Calculated properties

Nb2ZrCr [Cmmm] | HSE06 | density of states within about 0.4 eV of the Fermi energy: 0.762 states/eV per atom
Au3SnSb2 [I4/mmm], neutral Sb on the Au site (next to 5 Sb and 1 Sn), 30-atom cell | HISS | density of states within about 0.4 eV of the Fermi energy: 0.348 states/eV per atom
SrCrNiP2 [I-4m2] | r2SCAN | density of states within about 0.4 eV of the Fermi energy: 0.608 states/eV per atom
Hf3Au2CuAl3 [P31m] | r2SCAN+SOC | density of states within about 0.4 eV of the Fermi energy: 0.413 states/eV per atom
Zr4NbZn5 [P4/mmm], neutral vacancy on the Zn sublattice (site 2 of 3), 40-atom cell | vdW-DF2 | density of states within about 0.4 eV of the Fermi energy: 0.667 states/eV per atom
Cu3BiO4 [Pm-3n], neutral vacancy on the Bi sublattice, 32-atom cell | r2SCAN | density of states within about 0.4 eV of the Fermi energy: 0.498 states/eV per atom
Mg6IrBi2 [P31m], Co-for-Ir substitution, 1 in 6 | PBEsol | density of states within about 0.4 eV of the Fermi energy: 0.357 states/eV per atom | spin polarisation of the electronic states near the Fermi level: -3.29 % | maximum spin magnetic moment on a single atom: 0.627 Bohr magnetons
Zr3Co8In [P3m1] | HSE06 | density of states within about 0.4 eV of the Fermi energy: 0.385 states/eV per atom | spin polarisation of the electronic states near the Fermi level: 0.09 % | maximum spin magnetic moment on a single atom: 2.008 Bohr magnetons
Cd5STeSe3 [Cm] | r2SCAN | density of states within about 0.4 eV of the Fermi energy: 0.133 states/eV per atom
Ru6ZnSi5 [C2/m], As substituting for Si (site 1 of 3), 1 in 10 | HSE06 | density of states within about 0.4 eV of the Fermi energy: 0.174 states/eV per atom
V2Ni9Ge [P4/mmm], neutral vacancy on the Ni sublattice (site 2 of 4), 48-atom cell | r2SCAN | density of states within about 0.4 eV of the Fermi energy: 0.837 states/eV per atom | spin polarisation of the electronic states near the Fermi level: 39.90 % | total spin magnetic moment of the cell: 6.428 Bohr magnetons | maximum spin magnetic moment on a single atom: 0.813 Bohr magnetons
NbIr [Pnma] | vdW-DF | density of states within about 0.4 eV of the Fermi energy: 0.725 states/eV per atom
Zr4NiZn3 [P4/mmm], Cd-for-Zn substitution (site 2 of 2), 1 in 12 | HSE06 (remark: doubtful: the cells may differ in a second way, such as a distortion that only some of them made, so their differences needn't come from the stated change) | density of states within about 0.4 eV of the Fermi energy: 0.555 states/eV per atom
Ca6NiAs2 [P-62m], neutral vacancy on the Ca sublattice (11-fold site), 27-atom cell | r2SCAN (remark: doubtful) | density of states within about 0.4 eV of the Fermi energy: 0.315 states/eV per atom | spin polarisation of the electronic states near the Fermi level: -2.32 % | total spin magnetic moment of the cell: 1.99 Bohr magnetons
Te [Pm-3m], In substitutional, 1 in 64 | r2SCAN+rVV10 | density of states within about 0.4 eV of the Fermi energy: 0.558 states/eV per atom
PtPd2Ag3 [P-3m1], Cu-for-Pd substitution (next to 6 Ag and 6 Pd), 25% Cu | r2SCAN+SOC (remark: doubtful) | density of states within about 0.4 eV of the Fermi energy: 0.468 states/eV per atom
PdAu3Cu2In3 [P-62m] | PBEsol | density of states within about 0.4 eV of the Fermi energy: 0.327 states/eV per atom
D024 TiPt3 [P63/mmc], Cd substituting for Ti (site 2 of 2), 1 in 8 | HISS | density of states within about 0.4 eV of the Fermi energy: 0.331 states/eV per atom
La6Sc3CoPt5 [C2/m], far pair | r2SCAN+SOC | density of states within about 0.4 eV of the Fermi energy: 0.922 states/eV per atom
MoPt2Si3 [Pmc2_1], Ir-for-Pt substitution (10-fold site), 1 in 8 | r2SCAN | density of states within about 0.4 eV of the Fermi energy: 0.182 states/eV per atom
HfZrTi2Ge2 [Fmm2] | r2SCAN | density of states within about 0.4 eV of the Fermi energy: 0.882 states/eV per atom | formation energy referenced to the I4/mmm phases of HfTiGe and ZrTiGe: 1.249 meV per atom
β-WP2, Ca-for-W substitution, 1 in 12 | HSE06 | density of states within about 0.4 eV of the Fermi energy: 0.166 states/eV per atom
Pt3Si [C2/m], Fe-for-Pt substitution (site 1 of 3), 4.17% Fe | r2SCAN | density of states within about 0.4 eV of the Fermi energy: 0.344 states/eV per atom | spin polarisation of the electronic states near the Fermi level: -14.66 % | total spin magnetic moment of the cell: 2.848 Bohr magnetons | maximum spin magnetic moment on a single atom: 3.052 Bohr magnetons
RhCoAl2 [Fm-3m], Fe-for-Co substitution, 1 in 8 | r2SCAN | density of states within about 0.4 eV of the Fermi energy: 0.302 states/eV per atom
HfTi3C3N [R3m], Pb-for-Ti substitution (site 2 of 3), 16.7% Pb | r2SCAN | density of states within about 0.4 eV of the Fermi energy: 0.223 states/eV per atom
MgY6Ru5 [C2/m], Ag substituting for Ru (site 3 of 3), 1 in 10 | HSE12s | density of states within about 0.4 eV of the Fermi energy: 0.435 states/eV per atom
TaMo2 [P4/mmm], neutral Mo vacancy (next to 10 Mo and 4 Ta), 24-atom cell | PBEsol | density of states within about 0.4 eV of the Fermi energy: 0.686 states/eV per atom
Sr3Ag2 [R-3], neutral vacancy on the Sr sublattice (14-fold site), 30-atom cell | vdW-DF-C09 | density of states within about 0.4 eV of the Fermi energy: 0.645 states/eV per atom
Y2Ni4GeSb3 [C222], Pd-for-Ni substitution (site 2 of 3), 1 in 12 | r2SCAN | density of states within about 0.4 eV of the Fermi energy: 0.433 states/eV per atom
AgIn4Bi [Pm] | LDA | density of states within about 0.4 eV of the Fermi energy: 0.417 states/eV per atom
Ba2CaBiO6 [R-3], Cd-for-Ca substitution, 1 in 4 | r2SCAN+SOC | density of states within about 0.4 eV of the Fermi energy: 0.823 states/eV per atom
Mg14AlSn [P312], neutral Mg vacancy (next to 2 Al and 10 Mg), 48-atom cell | LAK | density of states within about 0.4 eV of the Fermi energy: 0.403 states/eV per atom